Calculated properties

The reaction HfCp(NMe2)3 → C11H22HfN3* + H* (by C-H scission, on the surface's metal atoms; HfCp(NMe2)3 = (cyclopentadienyl)tris(dimethylamido)hafnium) on bare cubic-phase TaN(100) with a distortion (1.54 nm² cell) was studied in r2SCAN+rVV10 (remark: this method missed its lab check on barriers; a structure isn't fully relaxed; the ideal slab's distortion is peculiar to this cell), where its energy of the transition state with respect to the separated reactants equals -2.69 eV.
The reaction O-H* + MoCl5 → O-MoCl4* + HCl at a full inhibitor layer of (dimethylamino)dimethyl(3,3,3-trifluoropropyl)silane (bound by SiMe2(C2H4CF3)(NMe2) + H* → SiC5H10F3* + C2H7N; 2.1 per nm²) on a-SiO₂ (4.1 OH/nm²) (1.45 nm² cell) was studied in HSE06-D3(BJ)//r2SCAN+rVV10 (remark: not checked against measurements; an unconfirmed saddle; one patch of a glass that a learned potential made; the slab has a lower form), where its energy of the transition state with respect to the separated reactants equals 0.53 eV, its activation energy Ea referenced to the adsorbed state equals 1.22 eV and its change in transition-state energy on inhibition, inhibited minus uninhibited, most favourable site on each surface equals 1.04 eV.
The reaction [C4H9S]* + HfCl4 → Cl* + [C4H9S]HfCl3 at a full inhibitor layer of butanethiol (bound by BuSH → C4H9S* + ½ H2; 5.6 per nm²) on clean (110) surface of copper (1.08 nm² cell) was studied in rev-vdW-DF2//r2SCAN+rVV10 (remark: not checked against measurements; from a constrained structure, not a true saddle; the top may be a constrained point on the way into the layer), where its energy of the transition state with respect to the separated reactants equals 1.57 eV.
The reaction Mo(CO)6 → Mo(CO)6* (between the inhibitors) at a full inhibitor layer of iodoethane (bound by EtI → C2H5* + I*; 2.6 per nm²), less one molecule per cell, on clean (110) surface of molybdenum (1.54 nm² cell) was studied in r2SCAN+rVV10 (remark: not checked against measurements; the inhibitors move aside, over an unknown barrier; the top is only an upper limit; the top may be a constrained point on the way into the layer), where its energy of the transition state with respect to the separated reactants equals -1.18 eV.
The reaction HfCl4 → HfCl3* + Cl* at a full inhibitor layer of phenylphosphonic acid (bound by PhPO3H2 → PC6H6O3* + ½ H2; 2.0 per nm²), less one molecule per cell, on clean (110) surface of tungsten (1.48 nm² cell) was studied in optB88-vdW//r2SCAN+rVV10 (remark: not checked against measurements; other bonds change too), where its energy of the transition state with respect to the separated reactants equals -3.06 eV, its change in transition-state energy on inhibition, inhibited minus uninhibited, most favourable site on each surface equals -0.61 eV and its reaction energy with the products still adsorbed, referenced to the separated reactants equals -3.13 eV.
Within optB88-vdW//r2SCAN+rVV10, the reaction MoO2(acac)2 → C10H13MoO6* + H* (by C-H scission, on the surface's metal atoms; MoO2(acac)2 = bis(acetylacetonato)dioxomolybdenum) at a full inhibitor layer of aniline (bound by aniline → C6H6N* + ½ H2; 4.5 per nm²), less one molecule per cell, on bare TiN(100) (1.78 nm² cell) (remark: not checked against measurements; from a constrained structure, not a true saddle; other bonds change too) is found to have an energy of the transition state with respect to the separated reactants of 0.00 eV and a change in transition-state energy on inhibition, inhibited minus uninhibited, most favourable site on each surface of 3.83 eV.
Within ωB97M-V//r2SCAN+rVV10, the reaction O-[C3H9Si]* + HfCp(OMe)3 → O-Hf(C5H5)(OMe)2* + [C3H9Si]OMe (HfCp(OMe)3 = (cyclopentadienyl)trimethoxohafnium) at a full inhibitor layer of (dimethylamino)trimethylsilane (bound by SiMe3(NMe2) + H* → SiC3H9* + C2H7N; 2.5 per nm²) on a-HfO₂ (6.7 OH/nm²) (1.19 nm² cell) (remark: not checked against measurements; from a constrained structure, not a true saddle; one patch of a glass that a learned potential made) is found to have an energy of the transition state with respect to the separated reactants of 0.03 eV and an activation energy Ea referenced to the adsorbed state of 1.05 eV.
The reaction Ru(acac)3 → Ru(acac)2* + acac* (Ru(acac)3 = tris(acetylacetonato)ruthenium) at a full inhibitor layer of butanethiol (bound by BuSH → C4H9S* + ½ H2; 5.7 per nm²) on bare Ru(0001) (1.57 nm² cell) was studied in rev-vdW-DF2//r2SCAN+rVV10 (remark: not checked against measurements; a surface atom is drawn up, over an unknown barrier; from a constrained structure, not a true saddle), where its energy of the transition state with respect to the separated reactants equals 6.40 eV, its activation energy Ea referenced to the adsorbed state equals 7.10 eV and its change in transition-state energy on inhibition, inhibited minus uninhibited, most favourable site on each surface equals 9.53 eV.
The reaction O-H* + HfCl4 → O-HfCl3* + HCl at a full inhibitor layer of pyridine (bound by pyridine → C5H4N* + H*; 2.0 per nm²) on amorphous MoO3 with 4.1 OH per nm² (a model of molybdenum's native oxide) (1.46 nm² cell) was studied in optB88-vdW//r2SCAN+rVV10 (remark: not checked against measurements; from a constrained structure, not a true saddle; its electronic state is in doubt; one patch of a glass that a learned potential made), where its energy of the transition state with respect to the separated reactants equals -1.33 eV, its activation energy Ea referenced to the adsorbed state equals 0.73 eV and its change in transition-state energy on inhibition, inhibited minus uninhibited, most favourable site on each surface equals -0.67 eV.
The reaction Co(C5H5)* + H2 → CoH(C5H5)* + H* (with that H on an atom that held the fragment) on amorphous Si3N4 with 4.3 NH2 and 4.3 NH per nm², carrying the product of N-H* + CoCp2 → N-Co(C5H5)* + CpH (1.16 nm² cell) was studied in rev-vdW-DF2//r2SCAN+rVV10 (remark: not checked against measurements; its edge-sharing tetrahedra may be unusually reactive; one patch of a glass that a learned potential made; the precursor's own reaction is doubtful; the reference surface relaxed to a lower form; the slab has a lower form), where its energy of the transition state with respect to the separated reactants equals 0.49 eV and its ΔE_rxn (separated reactants → adsorbed products, surface annealed) equals -0.51 eV.
Within HSE06-D3(BJ)//r2SCAN+rVV10, the reaction O-H* + Hf(NMe2)4 → O-Hf(NMe2)3* + HNMe2 (Hf(NMe2)4 = tetrakis(dimethylamido)hafnium) at a full inhibitor layer of butylphosphonic acid (bound by BuPO3H2 → PC4H10O3* + H*; 2.8 per nm²), less one molecule per cell, on (0001) surface of wurtzite CoO bearing 5.7 bridging OH groups per square nanometre, representing cobalt native oxide (1.40 nm² cell) (remark: not checked against measurements; from a constrained structure, not a true saddle; the true top may be higher) is found to have an energy of the transition state with respect to the separated reactants of -0.89 eV.
The reaction [C6H5N]H* + Ru(EtCp)2 → [C6H5N]Ru(EtCp)* + EtCpH (Ru(EtCp)2 = bis(ethylcyclopentadienyl)ruthenium) at a full inhibitor layer of aniline (bound by aniline → C6H6N* + ½ H2; 3.0 per nm²) on clean (111) surface of rhodium (0.99 nm² cell) was studied in rev-vdW-DF2//r2SCAN+rVV10 (remark: not checked against measurements; its electronic state is in doubt; r2SCAN+rVV10's magnetism here may be an artefact), where its energy of the transition state with respect to the separated reactants equals 1.49 eV, its reaction energy with the products still adsorbed, referenced to the separated reactants equals 1.30 eV and its ΔE_rxn (separated reactants → separated products) equals 1.86 eV.
The reaction [C4H9S]* + CoCp2 → C5H5* + [C4H9S]Co(C5H5) (CoCp2 = bis(cyclopentadienyl)cobalt) at a full inhibitor layer of butanethiol (bound by BuSH → C4H9S* + ½ H2; 6.1 per nm²) on clean (0001) surface of cobalt (1.47 nm² cell) was studied in r2SCAN+rVV10 (remark: not checked against measurements; a structure isn't fully relaxed; an inhibitor lifts off the surface, over an unknown barrier; from a constrained structure, not a true saddle), where its energy of the transition state with respect to the separated reactants equals 3.81 eV and its activation energy Ea referenced to the adsorbed state equals 4.16 eV.
Within r2SCAN+rVV10, the reaction O-[C3H9Si]* + MoO2(acac)2 → O-MoO(acac)2(O[C3H9Si])* (MoO2(acac)2 = bis(acetylacetonato)dioxomolybdenum) at a full inhibitor layer of (dimethylamino)trimethylsilane (bound by SiMe3(NMe2) + H* → SiC3H9* + C2H7N; 2.7 per nm²), less one molecule per cell, on a-Al₂O₃ (7.2 OH/nm²) (1.11 nm² cell) (remark: not checked against measurements; an unconfirmed saddle; one patch of a glass that a learned potential made; the slab has a lower form) is found to have an energy of the transition state with respect to the separated reactants of 0.97 eV.